Simulation summary

| crystal | symmetry | case | functional | remark | Ea for diffusion at constant cv [eV] |
|---|---|---|---|---|---|
| cubic RuSi | Pm-3m | vanadium diffusion via vacancies, on the Si sublattice, in a pair with one Si vacancy | r2SCAN meta-GGA | this method missed its lab check; the lone guest isn't fully relaxed | 3.91 |
| Ta2AlC | P63/mmc | Y migration by the vacancy mechanism, starting from Y on Al's site and a vacancy of Al, whose lowest pair has Y moved to Ta's site | PBEsol on r²SCAN geometries | the same calculation in r2SCAN missed its lab check; an upper bound | 0.78 |
| hexagonal Pd2Si | P-62m | manganese diffusion via vacancies, on the Pd sublattice, in a pair with one Pd vacancy | RPBE on r²SCAN geometries | the same calculation in r2SCAN missed its lab check | 0.96 |
| orthorhombic Ni2Si | Pnma | osmium diffusion via vacancies, Ni sublattice, paired with V_Ni, lattice parameters b < a < c | RPBE on r²SCAN geometries | the same calculation in r2SCAN missed its lab check | 1.42 |
| cubic Al2Pt | Fm-3m | chromium diffusion via vacancies, on the Al sublattice, in a pair with one Al vacancy | RPBE on r²SCAN geometries | the same calculation in r2SCAN missed its lab check | 0.89 |
| hexagonal WC | P-6m2 | palladium diffusion via vacancies, on the C sublattice, in a pair with one C vacancy | r2SCAN meta-GGA | this method missed its lab check; an upper bound | 3.13 |
| hexagonal Ti3SiC2 | P6_3/mmc | indium diffusion via vacancies, on the Si sublattice, in a pair with one Si vacancy | PBEsol on r²SCAN geometries | the same calculation in r2SCAN missed its lab check | 0.94 |
| cubic AlIr | Pm-3m | titanium diffusion via vacancies, on the Al sublattice, in a pair with one Al vacancy | PBEsol on r²SCAN geometries | the same calculation in r2SCAN missed its lab check | 3.38 |
| trigonal W2C | P-31m | vanadium diffusion via vacancies, on the W sublattice, in a pair with one W vacancy | optB86b-vdW on r²SCAN geometries | the same calculation in r2SCAN missed its lab check | 2.54 |
| cubic ScAl3 | Pm-3m | yttrium diffusion via vacancies, starting from Y_Al + V_Al, lowest-energy pair with Y moved to the Sc site | optB86b-vdW on r²SCAN geometries | the same calculation in r2SCAN missed its lab check | 0.83 |
| tetragonal Al3Ru2 | I4/mmm | tantalum diffusion via vacancies, starting from Ta_Ru + V_Ru, lowest-energy pair with Ta moved to the Al site | RPBE on r²SCAN geometries | the same calculation in r2SCAN missed its lab check; an upper bound | 2.88 |
| RhAl | Pm-3m | Co migration by the vacancy mechanism, on Rh's site, paired with a vacancy of Rh | optB86b-vdW on r²SCAN geometries | the same calculation in r2SCAN missed its lab check; an upper bound | 3.31 |
| orthorhombic Mo2C | Pbcn | tantalum diffusion via vacancies, substituting for Mo, with an Mo vacancy partner, cell setting a < c < b | optB86b-vdW on r²SCAN geometries | the same calculation in r2SCAN missed its lab check | 2.58 |
| hexagonal Ti5Si3 | P6_3/mcm | osmium diffusion via vacancies, on the Ti sublattice, in a pair with one Ti vacancy | RPBE on r²SCAN geometries | the same calculation in r2SCAN missed its lab check | 2.85 |
| hexagonal TaN | P-6m2 | gold diffusion via vacancies, on the N sublattice, in a pair with one N vacancy | optB86b-vdW on r²SCAN geometries | the same calculation in r2SCAN missed its lab check; may not be converged with the cell's size | 2.93 |
| TiSi2 | Fddd | Os migration by the vacancy mechanism, on Ti's site, paired with a vacancy of Ti, axes a < b < c | r2SCAN meta-GGA | this method missed its lab check | 4.09 |
| tetragonal MoSi2 | I4/mmm | iron diffusion via vacancies, on the Mo sublattice, in a pair with one Mo vacancy | r2SCAN meta-GGA | this method missed its lab check; may not be converged with the cell's size; an upper bound | 6.22 |
| tetragonal Ti2CN | I4_1/amd | tantalum diffusion via vacancies, alloy with ordered site occupancy, diffusing atom at a Ti lattice site, forming a pair with a missing Ti atom | PBEsol on r²SCAN geometries | the same calculation in r2SCAN missed its lab check | 4.74 |
| IrSi | Pnma | Ag migration by the vacancy mechanism, on Ir's site, paired with a vacancy of Ir, axes b < a < c | optB86b-vdW on r²SCAN geometries | the same calculation in r2SCAN missed its lab check; an upper bound | 2.89 |
| orthorhombic TiSi | Pnma | aluminum diffusion via vacancies, substituting for Si, with an Si vacancy partner, cell setting b < c < a | RPBE on r²SCAN geometries | the same calculation in r2SCAN missed its lab check | 2.79 |
| hexagonal AlV2C | P6_3/mmc | iridium diffusion via vacancies, on the Al sublattice, in a pair with one Al vacancy | PBEsol on r²SCAN geometries | the same calculation in r2SCAN missed its lab check | 1.20 |
| hexagonal MoC | P-6m2 | iron diffusion via vacancies, on the Mo sublattice, in a pair with one Mo vacancy | optB86b-vdW on r²SCAN geometries | the same calculation in r2SCAN missed its lab check | 2.98 |
| tetragonal WSi2 | I4/mmm | germanium diffusion via vacancies, on the Si sublattice, in a pair with one Si vacancy | RPBE on r²SCAN geometries | the same calculation in r2SCAN missed its lab check; may not be converged with the cell's size | 0.54 |
| ZrC | Fm-3m | Zn migration by the vacancy mechanism, on C's site, paired with a vacancy of C | PBEsol on r²SCAN geometries | the same calculation in r2SCAN missed its lab check | 3.10 |